Relaxed structures from a DFT study of interstitial H near the interface of SiO2 on the polar faces of Al0.25Ga0.75N

They can include metastable forms and reference structures, such as a clean host or a free molecule. Learned potentials proposed many of the starting structures, and made any amorphous part.

A periodic cell (Al20Ga59H7N75O73Si33, charge +1), relaxed in r2SCAN:
267
Lattice="11.4786 0 0 -0.4415 11.4701 0 0.8757 -0.6175 24.9292" pbc="T T T"
N 8.496 7.171 0.491
N 2.3 8.834 0.451
N 4.628 11.059 0.585
N 9.406 4.151 0.689
N 3.298 5.713 0.725
N 0.163 6.441 0.71
N 5.424 7.929 0.687
N 6.243 4.889 0.751
N 7.788 10.322 0.847
N 1.882 0.411 0.872
N 10.377 1.128 0.935
N 7.229 1.9 0.873
N 1.037 3.389 0.854
N 10.756 9.559 0.851
N 4.137 2.692 0.955
Ga 10.295 7.707 1.231
Ga 4.097 9.297 1.212
Ga 6.795 0.08 1.349
Ga 3.749 0.843 1.304
Ga 11.157 4.694 1.339
Ga 8.034 5.401 1.251
Ga 1.924 7.027 1.267
Ga 7.222 8.512 1.303
Al 1.055 10.061 1.282
Ga 9.018 2.387 1.408
Ga 2.79 3.97 1.427
Al 5.023 6.17 1.376
Al 9.488 10.851 1.44
Al 0.597 1.652 1.461
Ga 5.913 3.166 1.502
N 8.041 5.445 3.246
N 10.281 7.719 3.217
N 4.113 9.224 3.222
N 1.107 9.981 3.205
N 6.781 0.085 3.307
N 3.734 0.852 3.285
N 0.632 1.641 3.329
N 11.176 4.686 3.289
N 5.014 6.216 3.281
N 1.979 7.01 3.26
N 7.166 8.482 3.259
N 9.451 10.793 3.318
N 8.981 2.402 3.358
N 5.915 3.203 3.418
N 2.815 3.993 3.365
Ga 1.959 0.326 3.871
Ga 10.331 1.121 3.932
Ga 4.128 2.649 3.944
Ga 1.038 3.434 3.945
Ga 9.398 4.208 3.923
Al 6.326 4.973 3.919
Al 3.27 5.745 3.904
Ga 0.171 6.478 3.868
Ga 8.52 7.218 3.886
Al 5.43 7.986 3.86
Al 2.39 8.757 3.878
Ga 10.789 9.499 3.86
Ga 7.667 10.271 3.913
Ga 4.579 11.018 3.912
Ga 7.215 1.87 3.966
N 1.951 0.339 5.825
N 6.335 4.97 5.823
N 3.242 5.751 5.813
N 8.53 7.24 5.848
N 5.423 8.024 5.78
N 2.416 8.735 5.812
N 10.784 9.511 5.819
N 10.328 1.11 5.878
N 7.199 1.836 5.91
N 4.123 2.644 5.893
N 1.004 3.442 5.883
N 9.45 4.212 5.879
N 0.195 6.445 5.852
N 7.631 10.307 5.884
N 4.607 11.006 5.888
Al 1.937 6.978 6.413
Ga 10.312 7.734 6.442
Al 4.152 9.254 6.447
Ga 1.072 10.03 6.44
Ga 9.44 10.777 6.446
Al 6.77 0.086 6.477
Ga 3.711 0.835 6.48
Ga 0.632 1.621 6.462
Ga 8.986 2.399 6.451
Ga 5.904 3.184 6.485
Ga 2.791 3.955 6.452
Al 11.192 4.692 6.451
Ga 8.089 5.46 6.516
Ga 5.019 6.244 6.495
Ga 7.183 8.499 6.485
N 11.193 4.659 8.346
N 1.941 6.954 8.322
N 6.764 0.107 8.386
N 0.669 1.574 8.418
N 8.982 2.386 8.384
N 2.823 3.912 8.396
N 10.285 7.757 8.396
N 4.195 9.232 8.373
N 1.089 10.092 8.414
N 9.449 10.765 8.409
N 3.686 0.876 8.452
N 5.875 3.222 8.452
N 8.049 5.439 8.483
N 5.072 6.241 8.499
N 7.143 8.473 8.461
Ga 10.332 1.12 8.936
Al 4.126 2.669 8.945
Ga 0.132 6.458 8.929
Ga 2.397 8.751 8.904
Ga 7.21 1.906 9.018
Ga 1.049 3.388 9.035
Ga 9.43 4.165 9.022
Ga 3.287 5.678 9.026
Ga 10.813 9.511 9.026
Ga 7.646 10.273 8.974
Ga 4.574 11.036 9.04
Al 1.969 0.362 9.052
Al 6.329 4.947 9.131
Ga 8.525 7.239 9.101
Al 5.432 7.998 9.146
N 4.095 2.716 10.788
N 2.378 8.676 10.84
N 10.319 1.133 10.872
N 0.162 6.489 10.857
N 7.685 10.287 10.916
N 1.994 0.383 11.019
N 7.264 1.907 10.988
N 1.005 3.302 10.99
N 9.451 4.085 10.958
N 3.215 5.713 11.02
N 10.86 9.554 11.039
N 6.326 4.926 11.099
N 8.543 7.247 11.053
N 5.354 8.07 11.145
N 4.56 11.014 11.072
Al 1.888 6.946 11.174
Ga 9.465 10.802 11.299
Ga 3.811 0.996 11.526
Al 9.027 2.351 11.504
Ga 11.226 4.681 11.515
Ga 6.809 0.106 11.561
Al 0.568 1.54 11.571
Ga 5.821 3.085 11.579
Ga 1.202 10.032 11.581
Ga 2.762 3.89 11.66
Ga 8.163 5.409 11.659
Ga 10.343 7.73 11.738
Ga 7.218 8.533 11.692
Al 3.949 9.312 11.654
Ga 4.982 6.208 11.805
O 5.091 1.959 13.044
O 2.599 9.755 13.085
O 11.643 0.997 13.197
H 2.807 3.78 13.178
O 11.411 5.169 13.249
O 7.253 0.156 13.341
O 9.118 1.858 13.309
H 10.53 7.877 13.253
O 8.708 5.26 13.369
H 8.235 1.34 13.454
O 7.416 8.981 13.458
O 5.006 6.034 13.632
Si 10.336 0.925 14.117
O 9.142 10.932 14.141
Si 10.102 5.241 14.174
Si 7.538 10.41 14.163
Si 5.198 2.308 14.65
O 3.329 7.752 14.569
O 6.398 3.433 14.737
Si 2.974 9.316 14.657
O 4.323 10.178 14.822
Si 4.157 6.399 14.956
O 3.73 2.773 15.133
O 10.141 3.921 15.105
O 2.996 5.291 15.247
O 10.136 6.514 15.198
O 5.615 1.067 15.587
O 10.679 1.471 15.577
O 6.801 10.45 15.605
O 1.156 3.308 15.68
Si 2.696 3.808 15.827
O 1.894 9.548 15.827
O 7.758 5.62 15.862
Si 5.277 10.954 15.875
Si 11.082 3.003 16.019
Si 7.115 4.115 16.042
O 5.043 6.641 16.328
Si 8.959 6.68 16.282
O 8.664 8.285 16.466
O 10.945 9.672 16.632
O 8.128 3.046 16.708
O 5.904 4.315 17.102
Si 0.979 9.402 17.179
Si 9.491 9.411 17.317
O 4.722 10.579 17.331
O 2.979 3.813 17.393
O 10.603 3.167 17.564
O 8.635 10.771 17.558
Si 5.572 5.805 17.655
O 9.451 6.199 17.746
O 1.075 7.941 17.914
Si 9.046 3.007 18.059
O 1.443 10.547 18.249
O 6.904 6.316 18.472
O 4.376 5.664 18.72
O 8.874 1.605 18.816
Si 3.123 4.631 18.761
O 9.862 8.926 18.821
Si 5.33 -0.444 18.887
Si 8.462 0.052 18.885
Si 8.405 5.806 18.924
O 6.882 -0.078 19.025
O 1.813 5.553 18.985
O 4.485 0.922 19.129
O 8.532 4.188 19.053
Si 1.373 7.081 19.287
Si 1.674 -0.36 19.775
O 3.387 3.452 19.82
O 4.441 9.75 19.796
O 2.09 1.191 19.974
O 2.6 7.828 20.023
Si 3.572 1.873 20.096
Si 9.926 9.858 20.161
O 8.626 10.801 20.206
O 11.171 10.88 20.171
O 8.884 6.513 20.287
O 11.558 6.919 20.267
Si 3.263 9.123 20.729
O 2.132 10.279 20.828
Si 10.167 7.146 21.055
O 10 8.74 21.306
O 4.326 1.903 21.52
O 5.804 -0.245 22.067
O 3.648 8.675 22.247
Si 5.251 1.16 22.595
O 10.101 6.469 22.557
O 5.357 4.185 23.233
O 1.563 7.308 23.239
O 6.152 8.637 23.156
O 11.482 4.28 23.285
O 2.759 4.694 23.347
O 6.448 1.934 23.377
O 10.206 1.911 23.384
O 8.787 4.105 23.386
O 7.4 6.251 23.397
O 1.558 0.878 23.501
O 4.68 6.608 23.541
Ga 6.027 10.377 23.512
O 8.214 -0.563 23.566
O 8.736 8.326 23.578
Si 2.703 8.378 23.554
O 10.349 10.344 23.621
O 4.144 0.631 23.738
Ga 7.025 3.715 23.728
Ga 1.197 5.569 23.68
Si 8.958 6.739 23.678
O 1.999 9.856 23.684
Si 10.215 3.457 23.797
Si 4.209 5.072 23.848
Si 6.152 7.236 23.836
Ga 11.291 0.589 23.88
Si 2.723 -0.062 24.038
Si 8.874 9.855 24.001
H 8.068 1.255 24.776
H 1.943 2.759 24.757
H 11.576 9.038 24.759
H 5.11 2.12 24.871

A periodic cell (Al20Ga59H7N75O73Si33, charge +1), relaxed in r2SCAN:
267
Lattice="11.4786 0 0 -0.4415 11.4701 0 0.8757 -0.6175 24.9292" pbc="T T T"
N 2.29 8.831 0.448
N 8.486 7.169 0.498
N 4.616 11.054 0.586
N 9.396 4.149 0.689
N 3.287 5.709 0.725
N 0.152 6.438 0.71
N 5.414 7.924 0.689
N 6.234 4.886 0.751
N 10.747 9.556 0.847
N 7.777 10.315 0.844
N 1.871 0.407 0.867
N 10.366 1.126 0.934
N 7.218 1.896 0.871
N 1.026 3.387 0.853
N 4.126 2.69 0.957
Ga 10.285 7.705 1.234
Ga 4.086 9.292 1.214
Ga 6.785 0.076 1.348
Ga 3.737 0.841 1.305
Ga 11.146 4.692 1.342
Ga 8.024 5.398 1.257
Ga 1.913 7.025 1.268
Ga 7.211 8.508 1.309
Al 1.044 10.059 1.282
Ga 9.006 2.385 1.407
Ga 2.778 3.967 1.429
Al 5.012 6.166 1.378
Al 9.478 10.848 1.436
Al 0.586 1.649 1.459
Ga 5.903 3.162 1.502
N 8.03 5.445 3.249
N 10.269 7.717 3.218
N 4.101 9.222 3.223
N 1.096 9.979 3.203
N 6.769 0.084 3.303
N 3.72 0.85 3.285
N 0.621 1.641 3.326
N 11.164 4.686 3.291
N 5.001 6.214 3.282
N 1.967 7.009 3.26
N 7.154 8.48 3.261
N 9.439 10.791 3.312
N 8.969 2.402 3.355
N 5.904 3.201 3.418
N 2.802 3.993 3.366
Ga 1.945 0.324 3.873
Ga 10.319 1.12 3.928
Ga 4.116 2.648 3.942
Ga 1.025 3.432 3.947
Ga 9.386 4.206 3.925
Al 6.314 4.972 3.92
Al 3.256 5.745 3.906
Ga 0.159 6.478 3.873
Ga 8.509 7.218 3.891
Al 5.418 7.985 3.862
Al 2.377 8.757 3.879
Ga 10.777 9.498 3.859
Ga 7.656 10.27 3.912
Ga 4.568 11.017 3.912
Ga 7.205 1.868 3.966
N 1.934 0.338 5.825
N 6.322 4.971 5.823
N 3.228 5.754 5.815
N 5.411 8.025 5.78
N 2.401 8.736 5.813
N 10.77 9.511 5.813
N 10.314 1.111 5.869
N 7.189 1.836 5.908
N 4.11 2.646 5.888
N 0.99 3.443 5.885
N 9.438 4.213 5.881
N 0.182 6.449 5.858
N 8.519 7.243 5.853
N 7.619 10.307 5.877
N 4.595 11.006 5.886
Ga 2.778 3.956 6.45
Al 1.924 6.981 6.419
Al 4.138 9.254 6.444
Ga 1.052 10.028 6.445
Ga 9.427 10.779 6.443
Al 6.761 0.085 6.478
Ga 3.696 0.837 6.472
Ga 0.612 1.62 6.465
Ga 8.977 2.396 6.454
Ga 5.893 3.182 6.481
Al 11.179 4.695 6.453
Ga 8.076 5.461 6.513
Ga 5.006 6.247 6.493
Ga 10.3 7.742 6.45
Ga 7.171 8.506 6.489
N 11.179 4.665 8.349
N 1.93 6.959 8.331
N 6.76 0.105 8.381
N 3.668 0.881 8.439
N 0.645 1.575 8.416
N 8.976 2.385 8.385
N 5.861 3.222 8.446
N 2.811 3.916 8.394
N 10.275 7.771 8.408
N 4.178 9.228 8.365
N 1.063 10.09 8.418
N 9.437 10.767 8.388
N 8.032 5.442 8.484
N 5.057 6.246 8.5
N 7.131 8.481 8.465
Al 4.114 2.67 8.938
Ga 0.118 6.466 8.929
Ga 2.381 8.763 8.908
Al 1.949 0.363 9.033
Ga 10.308 1.1 8.971
Ga 7.205 1.905 9.019
Ga 1.035 3.385 9.025
Ga 9.414 4.161 9.012
Ga 3.276 5.68 9.026
Ga 7.656 10.283 8.996
Ga 4.561 11.037 9.016
Al 6.306 4.945 9.114
Ga 8.513 7.249 9.086
Al 5.42 8.007 9.147
Ga 10.776 9.538 9.064
N 4.084 2.718 10.785
N 10.298 1.121 10.884
N 0.159 6.491 10.863
N 2.364 8.691 10.85
N 7.693 10.288 10.92
N 1.975 0.381 10.99
N 7.259 1.912 10.976
N 0.994 3.308 10.981
N 9.427 4.112 10.959
N 3.209 5.716 11.029
N 4.532 11.018 11.016
N 6.307 4.926 11.095
N 8.538 7.242 11.05
N 10.824 9.575 11.077
Al 1.886 6.957 11.161
N 5.344 8.077 11.152
Ga 6.789 0.111 11.521
Ga 3.782 0.979 11.456
Ga 11.214 4.676 11.475
Ga 8.14 5.415 11.539
Ga 9.431 10.831 11.532
Al 0.548 1.539 11.561
Al 9.018 2.355 11.563
Ga 5.819 3.067 11.582
Ga 1.177 10.044 11.565
Ga 2.753 3.884 11.659
Ga 10.343 7.748 11.73
Ga 7.213 8.55 11.686
Al 3.942 9.334 11.668
Ga 4.97 6.221 11.806
O 5.133 2.022 13.056
O 2.693 9.731 13.115
O 11.717 0.98 13.188
H 2.784 3.773 13.18
O 11.336 5.15 13.23
H 10.517 7.829 13.25
O 6.94 -0.091 13.29
O 9.316 2.165 13.266
O 8.655 5.275 13.431
O 7.56 8.9 13.46
O 5.062 6.039 13.644
O 9.09 11.054 13.74
Si 10.3 1.096 13.966
Si 7.513 10.401 14.043
H 7.952 5.502 14.079
Si 10.165 5.241 14.271
O 3.339 7.706 14.633
Si 5.245 2.284 14.663
Si 3.024 9.284 14.694
O 6.42 3.438 14.829
O 4.391 10.085 14.935
Si 4.184 6.356 14.969
O 3.768 2.72 15.165
O 3.026 5.233 15.218
O 10.08 6.57 15.194
O 10.186 4.006 15.27
O 10.636 1.466 15.506
O 5.671 1.036 15.583
O 6.94 10.462 15.566
O 1.181 3.248 15.7
Si 2.725 3.758 15.829
O 7.777 5.568 15.848
O 1.885 9.524 15.819
Si 5.401 10.928 15.876
Si 11.107 2.933 16.053
Si 7.134 4.04 16.156
O 5.083 6.552 16.348
Si 8.951 6.676 16.346
O 8.634 8.258 16.566
O 10.915 9.654 16.657
O 8.182 3.008 16.801
O 5.959 4.264 17.234
Si 0.97 9.39 17.172
O 3.021 3.822 17.391
Si 9.478 9.403 17.387
O 4.929 10.578 17.37
O 10.665 3.054 17.615
Si 5.597 5.773 17.712
O 8.609 10.745 17.664
O 9.478 6.13 17.762
O 1.063 7.929 17.915
Si 9.116 2.956 18.145
O 1.441 10.536 18.236
O 6.953 6.285 18.495
Si 3.139 4.625 18.769
O 4.396 5.663 18.767
Si 5.386 -0.442 18.926
O 8.934 1.577 18.933
O 9.887 8.904 18.874
Si 8.483 0.034 19.009
O 1.829 5.547 18.968
Si 8.448 5.77 18.974
O 4.488 0.902 19.11
O 8.611 4.159 19.124
O 6.908 -0.032 19.205
Si 1.386 7.07 19.284
Si 1.692 -0.365 19.763
O 3.396 3.44 19.818
O 4.46 9.737 19.798
O 2.101 1.186 19.957
O 2.612 7.824 20.009
Si 3.587 1.858 20.084
Si 9.972 9.836 20.215
O 11.192 10.883 20.176
O 8.919 6.517 20.311
O 11.586 6.874 20.281
O 8.658 10.755 20.307
Si 3.277 9.115 20.726
O 2.151 10.275 20.814
Si 10.213 7.124 21.089
O 10.093 8.718 21.352
O 4.343 1.891 21.504
O 5.784 -0.264 22.082
O 3.644 8.659 22.245
Si 5.248 1.152 22.598
O 10.116 6.448 22.586
O 5.347 4.172 23.238
O 1.553 7.304 23.237
O 6.151 8.628 23.155
O 11.482 4.263 23.287
O 2.751 4.694 23.345
O 6.449 1.926 23.373
O 10.19 1.906 23.385
O 8.78 4.1 23.384
O 7.399 6.246 23.399
O 1.545 0.874 23.495
O 4.678 6.599 23.539
Ga 6.016 10.365 23.523
O 8.201 -0.57 23.567
O 8.738 8.32 23.567
Si 2.695 8.374 23.551
O 10.337 10.343 23.621
O 4.128 0.647 23.737
Ga 7.018 3.708 23.731
Ga 1.188 5.564 23.683
Si 8.955 6.734 23.688
O 1.999 9.857 23.671
Si 10.207 3.452 23.799
Si 4.201 5.065 23.85
Si 6.148 7.228 23.838
Ga 11.279 0.587 23.881
Si 2.713 -0.061 24.034
Si 8.863 9.849 24
H 8.056 1.252 24.774
H 1.931 2.759 24.756
H 11.567 9.032 24.755
H 5.094 2.118 24.872

A periodic cell (Al20Ga59H7N75O73Si33, charge -1), relaxed in r2SCAN:
267
Lattice="11.4786 0 0 -0.4415 11.4701 0 0.8757 -0.6175 24.9292" pbc="T T T"
N 2.305 8.835 0.442
N 8.501 7.173 0.481
N 4.627 11.056 0.583
N 9.408 4.152 0.679
N 6.248 4.888 0.744
N 3.301 5.712 0.715
N 0.166 6.442 0.696
N 5.427 7.923 0.681
N 1.037 3.389 0.843
N 10.757 9.559 0.838
N 7.787 10.317 0.836
N 1.881 0.413 0.861
N 10.378 1.132 0.927
N 7.229 1.898 0.864
N 4.136 2.692 0.95
Ga 10.297 7.707 1.23
Ga 4.099 9.292 1.216
Ga 3.746 0.843 1.309
Ga 11.159 4.695 1.337
Ga 8.037 5.403 1.255
Ga 1.925 7.026 1.266
Ga 7.225 8.507 1.304
Al 1.055 10.062 1.276
Ga 6.796 0.079 1.35
Ga 9.015 2.389 1.407
Ga 2.789 3.97 1.427
Al 5.024 6.166 1.377
Al 9.488 10.851 1.431
Al 0.597 1.653 1.46
Ga 5.914 3.163 1.5
N 8.036 5.442 3.24
N 1.975 7.002 3.25
N 10.276 7.713 3.204
N 7.162 8.477 3.249
N 4.108 9.218 3.213
N 1.103 9.976 3.191
N 6.775 0.083 3.296
N 3.727 0.848 3.277
N 0.628 1.641 3.32
N 8.973 2.4 3.346
N 11.172 4.682 3.28
N 5.008 6.208 3.275
N 9.445 10.79 3.301
N 5.91 3.2 3.408
N 2.809 3.99 3.355
Ga 1.951 0.322 3.878
Ga 10.323 1.119 3.931
Ga 4.122 2.647 3.949
Ga 9.395 4.203 3.93
Al 6.321 4.967 3.928
Al 3.264 5.737 3.914
Ga 0.164 6.473 3.876
Ga 8.516 7.215 3.894
Al 5.425 7.979 3.863
Al 2.382 8.751 3.877
Ga 10.781 9.494 3.858
Ga 7.661 10.268 3.914
Ga 4.572 11.015 3.918
Ga 7.209 1.869 3.973
Ga 1.035 3.431 3.955
N 1.934 0.33 5.818
N 6.324 4.96 5.82
N 3.232 5.737 5.814
N 0.183 6.438 5.844
N 8.522 7.236 5.842
N 5.413 8.014 5.768
N 2.4 8.721 5.795
N 10.767 9.5 5.8
N 10.312 1.106 5.86
N 7.185 1.833 5.904
N 4.112 2.639 5.88
N 0.999 3.438 5.883
N 9.444 4.205 5.872
N 7.618 10.302 5.864
N 4.593 10.998 5.876
Al 1.926 6.964 6.423
Al 4.137 9.241 6.443
Ga 1.052 10.015 6.444
Ga 9.427 10.772 6.446
Al 6.759 0.08 6.485
Ga 3.696 0.835 6.49
Ga 0.61 1.614 6.473
Ga 8.974 2.39 6.469
Ga 5.886 3.176 6.513
Ga 2.788 3.938 6.488
Al 11.184 4.685 6.466
Ga 8.078 5.452 6.524
Ga 5.009 6.236 6.512
Ga 10.303 7.73 6.461
Ga 7.171 8.497 6.494
N 11.183 4.651 8.348
N 1.924 6.93 8.316
N 4.169 9.205 8.342
N 6.751 0.099 8.37
N 3.659 0.872 8.432
N 0.635 1.566 8.405
N 8.966 2.379 8.384
N 2.823 3.885 8.427
N 10.276 7.75 8.403
N 1.054 10.064 8.395
N 9.43 10.757 8.376
N 5.849 3.216 8.462
N 8.036 5.433 8.469
N 5.057 6.231 8.496
N 7.128 8.471 8.45
Ga 2.374 8.733 8.904
Al 1.936 0.341 9.027
Ga 10.299 1.092 8.98
Ga 7.191 1.901 9.047
Al 4.122 2.637 9.037
Ga 9.414 4.158 9.04
Ga 0.119 6.445 8.961
Ga 7.646 10.275 8.999
Ga 4.545 11.018 9.025
Ga 1.033 3.371 9.059
Ga 3.275 5.663 9.053
Ga 8.508 7.234 9.105
Ga 10.764 9.521 9.068
Al 6.321 4.941 9.153
Al 5.415 7.996 9.151
N 2.347 8.655 10.828
N 1.913 0.329 10.93
N 10.281 1.111 10.881
N 4.11 2.642 10.887
N 0.152 6.463 10.886
N 7.678 10.286 10.909
N 7.237 1.907 10.981
N 0.998 3.282 10.999
N 9.43 4.102 10.954
N 3.208 5.694 11.033
N 8.53 7.254 11.038
N 4.511 10.97 10.963
N 6.335 4.947 11.088
N 5.343 8.06 11.13
N 10.793 9.554 11.062
Al 1.878 6.925 11.216
Ga 6.745 0.096 11.483
Ga 1.15 10.009 11.518
Ga 9.412 10.826 11.543
Ga 3.69 0.877 11.585
Al 0.542 1.508 11.558
Al 8.997 2.359 11.557
Ga 11.206 4.643 11.559
Ga 5.841 3.117 11.69
Ga 2.77 3.842 11.701
Ga 8.167 5.425 11.677
Ga 10.316 7.726 11.745
Ga 7.205 8.543 11.69
Al 3.937 9.304 11.659
Ga 4.987 6.205 11.804
O 2.738 9.585 13.105
O 11.7 0.973 13.187
H 2.75 3.846 13.222
O 6.896 -0.053 13.258
O 9.309 2.188 13.25
O 11.436 5.101 13.301
H 10.557 7.857 13.253
O 3.788 0.841 13.377
O 8.779 5.458 13.379
O 5.559 2.826 13.457
O 7.531 8.957 13.45
O 5.011 6.126 13.631
O 9.067 11.088 13.714
Si 10.288 1.129 13.957
Si 7.483 10.46 14.022
Si 10.14 5.316 14.223
Si 4.636 1.827 14.327
H 7.276 3.656 14.672
O 3.197 7.641 14.733
Si 3.058 9.24 14.699
Si 4.184 6.376 14.992
O 4.494 9.9 14.966
O 3.552 2.608 15.233
O 10.28 6.612 15.238
O 10.061 4.068 15.265
O 3.121 5.194 15.329
O 5.499 0.994 15.442
O 10.599 1.527 15.494
O 6.961 10.57 15.559
O 1.074 3.394 15.659
O 1.967 9.625 15.844
Si 5.383 10.942 15.831
Si 2.648 3.743 15.861
Si 11.028 3.024 16.021
Si 7.405 4.183 16.004
O 7.921 5.764 15.98
O 5.133 6.703 16.309
Si 9.133 6.787 16.354
O 8.795 8.38 16.551
O 11.022 9.81 16.696
O 5.983 4.335 16.807
O 8.195 3.117 16.949
Si 1.064 9.477 17.188
Si 9.582 9.523 17.395
O 4.966 10.65 17.365
O 2.86 3.733 17.451
Si 5.688 5.755 17.534
O 10.699 3.097 17.618
O 8.689 10.849 17.691
O 9.597 6.288 17.83
O 1.125 8.003 17.922
Si 9.18 3.034 18.219
O 1.541 10.588 18.296
O 6.988 6.189 18.473
O 4.482 5.576 18.59
Si 3.18 4.631 18.727
Si 5.442 -0.385 18.913
O 9.986 9.012 18.886
Si 8.545 0.112 19.038
O 8.986 1.658 19.028
O 1.929 5.624 19.002
Si 8.519 5.842 18.962
O 4.555 0.962 19.133
O 6.967 0.004 19.219
O 8.786 4.257 19.222
Si 1.435 7.133 19.283
Si 1.764 -0.289 19.801
O 3.488 3.511 19.847
O 4.508 9.797 19.801
O 2.16 1.267 19.976
O 2.631 7.915 20.038
Si 3.65 1.927 20.088
Si 10.045 9.913 20.238
O 11.268 10.962 20.234
O 8.911 6.643 20.313
O 11.618 6.918 20.267
O 8.723 10.819 20.336
Si 3.328 9.192 20.739
O 2.232 10.377 20.871
Si 10.242 7.187 21.068
O 10.167 8.779 21.365
O 4.384 1.93 21.526
O 5.812 -0.25 22.088
O 3.686 8.707 22.262
Si 5.272 1.163 22.604
O 10.144 6.478 22.563
O 5.367 4.179 23.234
O 1.593 7.307 23.218
O 6.179 8.633 23.157
O 11.496 4.275 23.28
O 2.768 4.696 23.338
O 6.47 1.931 23.392
O 10.21 1.917 23.372
O 8.796 4.108 23.372
O 7.42 6.254 23.389
O 1.56 0.881 23.489
O 4.697 6.603 23.527
Si 2.72 8.387 23.546
Ga 6.028 10.368 23.528
O 8.214 -0.562 23.563
O 8.757 8.331 23.552
O 10.35 10.356 23.626
O 4.143 0.643 23.731
Ga 7.037 3.717 23.73
Ga 1.206 5.574 23.67
Si 8.979 6.745 23.666
O 1.998 9.858 23.678
Si 10.222 3.461 23.791
Si 4.218 5.07 23.843
Si 6.167 7.23 23.833
Ga 11.294 0.598 23.879
Si 2.725 -0.058 24.029
Si 8.876 9.857 23.995
H 1.943 2.76 24.748
H 11.579 9.035 24.746
H 8.064 1.253 24.768
H 5.107 2.121 24.866
